At the LAK on r²SCAN geometries level, an H atom (neighbours Zn at 1.63 Å (which has 3 O), Zn at 1.65 Å (3 O); nearest O at 2.82 and 2.85 Å) at an O vacancy holding one H (charge +1; as H on metal; the missing O was bonded to 3 Zn; nearest metals Zn at 1.7 Å, Zn at 1.8 Å, Zn at 2.7 Å, Zn at 2.9 Å and Zn at 3.2 Å) in non-crystalline In-Zn oxide of metal composition In:Zn = 1:2 (remark: such values missed their lab check, which had only other elements; a learned potential made the glass) shows an electric quadrupole coupling constant C_Q of the ²H nucleus of 0.059 MHz and an asymmetry η_Q of the quadrupole coupling tensor of 0.78.